Compound & System & Theory & Remark & ¹⁷O C_Q [MHz] & ηQ \\
\hline
InGaZnO₄ (amorphous, quench rate = 270 K/ps) & O atom (neighbours Zn at 2.00 Å (which has 4 O), Zn at 2.00 Å (4 O), In at 2.11 Å (4 O), In at 2.16 Å (5 O); 2.52 Å from the defect) at an O vacancy holding one H (charge +1; as H on metal; the missing O was bonded to 1 In, 1 Ga and 1 Zn; nearest metals Ga at 2.0 Å, In at 2.1 Å, Zn at 2.7 Å, In at 3.1 Å and Ga at 3.4 Å) & r2SCAN & such values missed their lab check; a learned potential made the glass; the sign means little, as η is near 1 & 1.35 & 0.90 \\